Simulation summary

Crystal & Case & Method & Remark & net N growth per cycle at 100 °C [atoms/nm²] & net Ta growth per cycle at 100 °C [atoms/nm²] & net N growth per cycle at 200 °C [atoms/nm²] & net Ta growth per cycle at 200 °C [atoms/nm²] & net N growth per cycle at 300 °C [atoms/nm²] & net Ta growth per cycle at 300 °C [atoms/nm²] \\
\hline
thermal ALD of TaN on N-terminated ε-TaN(10-11) from TaBr5, then NH3, then H2 & doses: 10 Pa for 2 s then 100 Pa for 10 s then 100 Pa for 10 s, with 5 s purges & a mean-field microkinetic model on RPBE//rev-vdW-DF2 (worse than guessing on published processes) & this model missed its lab check; the model lacks some of a nitride's states, so a lack of growth may be false; no growth of TaN; that may be false, as this functional puts deposition too far uphill & 0.00 & 0.00 & 0.00 & 0.00 & 0.00 & 0.00 \\